Calculations on the gas-phase protolysis YCp3 + CH3OH → Y(CH3O)Cp2 + CpH with PW6B95-D3(BJ)//ωB97X-D3(BJ) (remark: the same calculation in ωB97M-V missed its lab check on transition metals' reaction enthalpies) yield a molar reaction enthalpy Δ$_{r}$H at T = 298 K of 25.4 kJ mol⁻¹.

Calculations on the reaction O-Ti(NMe2)3* + O3 → O-Ti(NMe2)2(NMeCH2-OOOH)* (oxidant's insertion; following O-H* + Ti(NMe2)4 → O-Ti(NMe2)3* + HNMe2; the grafted Ti is bonded to one O of the surface) on hydroxylated TiO$_{2}$ (anatase) (001), 4.7 terminal OH/nm^2 (surface cell area 1.28 nm²) with r2SCAN+rVV10 (remark: not checked against measurements; one determinant describes ozone poorly; the starting surface has a lower form) yield a ΔE$_{TS}$ with reactants at infinite separation as reference of -0.80 eV and a reverse activation barrier E$_{a}$(rev) of 1.74 eV.